An O atom (bonded to 3 In and 1 Ga at 2.05 to 2.21 Å) in amorphous InGaZnO4 of low density (5.53 g/cm³) (defect-free, quenched sample 2) was studied in HSE06 on r2SCAN geometries (remark: such values missed their lab check; a learned potential made the glass), where its C_Q(¹⁷O) equals -2.09 MHz.